RPBE at r2SCAN's lattice predicts that C on O's site next to C on O's site in HfO2 (space group Pca21) (charge -1, at a 4-fold site of O, C1 symmetry) has a bond length C-C (at the defect) of 1.481 Å.
HSE06 at r2SCAN's lattice gives the C–Ga complex (Cᵢ–Ga_{Si}) in 4H-SiC (4H polytype, charge 0, Cs symmetry) a bond length C-C (at the defect) of 1.281 Å.
r2SCAN+rVV10 gives a C atom (in C10H9Co2O4; bonded to C, and to 3 Ir of the surface) of reacted dicobalt hexacarbonyl tert-butylacetylene (split into C10H9Co2O4 (on Ir), 2 × CO (on Ir) and H (on Ir)) on uncovered (111) face of iridium (coverage 0.63 per nm²) (remark: other products may be lower) a bond length C-C of 1.41 Å, a shortest bond length C-Ir (to the surface) of 2.03 Å, a longest bond length C-Ir (to the surface) of 2.09 Å and a height above the adsorbate-free surface's top heavy atom of 1.4 Å.